DFT results

According to CCSD(T)//ωB97X-D3(BJ), the gas-phase DEA reaction HfH2F2 + e⁻ → HfH2F + F⁻ (remark: not checked against measurements; a structure keeps a stray imaginary mode) has a thermochemical reaction threshold ΔE(0 K) of 3.93 eV.

According to PBE0-D3(BJ), the gas-phase reaction Li(OAc) → Li + OAc (remark: not checked against measurements) has a BDE at 298 K of 477.4 kJ mol⁻¹ and a reaction entropy at 298 K and 1 bar of 124 J/(mol K).

According to r2SCAN-D4//ωB97X-D3(BJ), the gas-phase dissociation iBu → CH3CH(CH)CH3 + H (parent molecule: isobutyl radical) (remark: not checked against measurements) has a bond dissociation energy at 0 K of 4.47 eV.

At the rev-vdW-DF2 level, single Na atom on free-standing monolayer 1H-TaS2 with one S of the top layer substituted by O (remark: the same calculation in r2SCAN+rVV10 missed its lab check) shows a depth of the deepest binding site below the free-atom energy (positive if bound) of 3.19 eV, a saddle-point energy for passing through, measured from the free-atom limit of 1.90 eV, a most favorable site energy measured from bulk sodium of -2.18 eV, a transition-state energy for passing through the sheet, relative to bulk Na of 2.92 eV, an energy of the lowest-energy site referenced to the adatom on the pristine sheet of -0.17 eV and an energy at the through-sheet saddle point with respect to an adatom on the defect-free sheet of 4.92 eV.

According to HSE06 ΔSCF on r2SCAN geometries, a Zn atom (neighbours O at 1.91, 1.98, 1.98 and 2.34 Å; nearest metal Zn at 3.05 Å) in In-Ga-Zn oxide (amorphous, 5:1:6 metal atomic ratio) (quenched sample no. 2, free of defects) (remark: not checked against measurements; a learned potential made the glass) has a Zn 2p core-level shift (CLS) from the mean Zn binding energy in the pristine film of 0.38 eV.

According to r2SCAN+rVV10, a surface Co atom (bonded to 9 Co, and to 2 F of the adsorbate; 0.2 Å above the adsorbate-free surface's top heavy atom; one of 2 alike) beside the adsorbed product of the step MoF6 → MoF5* + F* on bare Co(0001) (coverage 1.19 per nm²) (remark: the product may have lower forms) has a minimum Co–Co bond length of 2.44 Å, a maximum Co–Co bond length of 2.57 Å, a shortest surface–adsorbate Co–F distance of 2.03 Å and a largest Co(surface)–F(adsorbate) bond distance of 2.20 Å.

At the ωB97M-V//ωB97X-D3(BJ) level, the gas-phase dissociation Hf(NMe2)2(OEt)⁺ → Hf(NMe2)2 + OEt⁺ (rearranged) (remark: not checked against measurements) shows a 0 K dissociation energy of 5.69 eV.

According to PBEsol, PdSrGe3 [I4mm] (structure optimized with r2SCAN) has a ballistic conductance per unit area across the (001) plane of 0.388 ×10¹⁵ S/m², a ballistic conductance per unit area across the (100) plane of 0.525 ×10¹⁵ S/m², a ballistic conductance per unit area across the (110) plane of 0.526 ×10¹⁵ S/m², a ballistic conductance per unit area across the (101) plane of 0.513 ×10¹⁵ S/m² and a ballistic conductance per unit area across the (111) plane of 0.518 ×10¹⁵ S/m².